DFT results

r²SCAN gives Al on Ti's site in a stack of amorphous Al2O3 between TiN(001) electrodes (in the electrode's outer plane at interface 1, at a site bonded to 5 N + 1 O, 8.6×10¹³ per cm²) (remark: one site in one model) an Al–O bond length, the shortest bond of the Al atom of 1.97 Å and a Bader partial charge of Al of 2.55 e.

r²SCAN predicts that Al on Mo's site in a stack of monoclinic HfO2(010) between Mo(110) electrodes (interface 1, electrode-side interfacial plane, coordination 10 Mo + 1 O, 9.4×10^13 cm^-2) (remark: one site in one model) has an Al–O bond length, the shortest bond of the Al atom of 1.93 Å and a Bader partial charge of Al of 1.15 e.